## ζ-Fe2N-type tungsten hemicarbide, (001) surface, 5.2 Å thick layer
r2SCAN+SOC results
electron work function: 4.00 eV
experiment: W2C (phase not stated): work function = 4.58 eV (thermionic emission)

## hexagonal close-packed nickel, (0001) surface, 8.0 Å thick layer
vdW-DF-C09 results
electron work function: 5.07 eV
experiment: Ni (Fm-3m): work function = 5.35 eV